Simulation summary

formula & case & functional & remark & core-level C 1s binding energy (from the vacuum level of the adsorbate-free surface, calibrated to one measured line) [eV] \\
\hline
β-Si$_{3}$N$_{4}$ (0001) surface without adsorbates & C atom (in C10H29N5Ta; bonded to 2 H and N, and to Si of the surface) of reacted Ta(NMe2)5 (split into C8H23N4Ta (on N and Si), H (on N) and C2H6N (on Si)), at a coverage of 0.67/nm² & PBEsol ΔSCF on r2SCAN+rVV10 geometries & its lab check passed, but had no case like this; the surface is metastable, as it has a lower form; other products may be lower & 290.34 \\
amorphous HfO$_{2}$ with 6.7 F atoms/nm² & C atom (bonded to H and 2 O) of intact adsorbed HCOOH, at a coverage of 0.84/nm² & PBEsol ΔSCF on r2SCAN+rVV10 geometries & its lab check passed, but had no case like this; one small patch, and a learned potential made the glass; the surface is metastable, as it has a lower form; at best metastable, as a reacted form is lower; a bond of the surface opens; less sure, as electrons probably drifted into a level that the hole pulls down & 294.64 \\